DFT results

Hf3Se in Cmcm, (112) surface
functional: r2SCAN meta-GGA
specific surface energy: 1.62 J/m²

Mo2Be17 in P63/mmc
functional: r2SCAN meta-GGA
net magnetization: 0.00 Bohr magnetons per atom

Ag2NbO3 in R-3
functional: r2SCAN meta-GGA
net magnetization: 0.00 Bohr magnetons per atom

SrVO3F in R3
functional: r2SCAN meta-GGA
enthalpy of formation: -3.16 eV per atom